Computed values

- bare W(110) vs. amorphous Si<sub>3</sub>N<sub>4</sub>, NH<sub>2</sub> and NH densities 4.3 and 4.3 nm⁻², initial uptake of tris(dimethylamino)silane after the inhibitor (dimethylamino)trimethylsilane (100 Pa; a layer with a one-molecule gap in each cell wherever it stays), precursor at 10 Pa: transition-state theory on rev-vdW-DF2//r2SCAN+rVV10 (no better than guessing on published processes) (remark: this method missed its lab check on sticking probabilities; first steps on ideal surfaces, not a film's selectivity; one patch of a glass that a learned potential made; the reference surface relaxed to a lower form; the slab has a lower form; this approach missed its lab check on selectivity; uptake on W(110) is rough) log10 of the uptake rate on W(110) over that on Si3N4 (150 °C) 12.9, log10 of the uptake rate on W(110) over that on Si3N4 (250 °C) 11.7, log10 of the uptake rate on W(110) over that on Si3N4 (350 °C) 10.9